K3Ce2ErS6 (C2/m) / r2SCAN+rVV10 / total magnetic moment without the Er 4f contribution 2 μB per formula unit / magnetisation without the erbium 4f contribution 0.072 T